GGA-PBE gives a (100)-oriented surface of MoGeSi (I4mm) (8.2 Å film) a surface energy γ of 2.22 J/m2.
GGA-PBE gives a (10-10)-oriented surface of Ga3ScAl2N6 (P31m) (14.5 Å film) (remark: doubtful: it includes the strain energy of another functional's geometry) a surface energy γ of 2.04 J/m2.